Calculated properties

Task: estimate the ωB97M-V//r2SCAN+rVV10 result for an inhibitor layer of (dimethylamino)dimethyl(3,3,3-trifluoropropyl)silane (bound by SiMe2(C2H4CF3)(NMe2) + H* → SiC5H10F3* + C2H7N) on amorphous HfO2 with 6.7 OH/nm² (slab cell with a surface area of 1.19 nm²) (remark: r2SCAN+rVV10 missed its lab check on layers' densities and losses; one patch of a glass that a learned potential made).
Answer: incremental reaction energy per molecule from 0 to 0.8 molecules per nm² -1.44 eV

Q: What does transition-state theory on optB88-vdW//r2SCAN+rVV10 give for Mo(CO)6 adsorbed on a full inhibitor layer of 1-octanethiol (bound by OctSH → C8H17S* + ½ H2; 5.6 per nm²), less one molecule per cell, on bare TiN(100) (1.78 nm² cell) (remark: not checked against measurements; its electronic state is in doubt; the reference layer relaxed to a lower form; with estimated vibrations)?
A: The base-10 logarithm of the rate constant for desorption of the intact molecule in s⁻¹ at 150 °C is 10.0, the base-10 logarithm of the rate constant for desorption of the intact molecule in s⁻¹ at 250 °C is 11.3 and the base-10 logarithm of the rate constant for desorption of the intact molecule in s⁻¹ at 350 °C is 12.1.